DFT results

crystal  space group  system  functional  remark  result
Zr3Pd4In2  P-3m1  at 6 GPa  r2SCAN  -  N(E) within ~0.2 eV of EF 0.483 states/eV per atom
Co₆Rh  C2/m  -  PBEsol  -  N(E) within ~0.2 eV of EF 1.274 states/eV per atom; electron spin polarization in an energy window around EF -51.35 %; highest spin moment of any atom 1.734 μ_B
CrFe5Al2  I4/mmm  +2.4% uniaxial strain along [001], other dimensions held  r2SCAN  doubtful: it relaxed to a cell whose proportions differ from the given one's by over 8%  N(E) within ~0.2 eV of EF 0.620 states/eV per atom; electron spin polarization in an energy window around EF -13.15 %; highest spin moment of any atom 2.819 μ_B; mL (most magnetic element) 0.054 μ_B; elastic strain energy 13.10 meV/atom; axial stress under uniaxial loading (tensile positive) 7.999 GPa
ZrTaSnTe₆  Cm  -  optPBE-vdW  -  N(E) within ~0.2 eV of EF 0.352 states/eV per atom
Lu₆In₂N  Fm-3m  -  vdW-DF-cx  -  N(E) within ~0.2 eV of EF 0.839 states/eV per atom
MgIn₇  Fm-3m  -  LAK  doubtful  N(E) within ~0.2 eV of EF 0.303 states/eV per atom
MgRh₄CoGa₂  P4/mmm  [001], [110] shear strain component = +1.2%  PBEsol  -  N(E) within ~0.2 eV of EF 0.783 states/eV per atom; electron spin polarization in an energy window around EF -59.37 %; highest spin moment of any atom 1.969 μ_B; elastic strain energy 0.608 meV/atom; shear stress component 1.339 GPa
HfTaSnS6  Cm  on the lattice of HfVSnS6  LDA  -  N(E) within ~0.2 eV of EF 0.235 states/eV per atom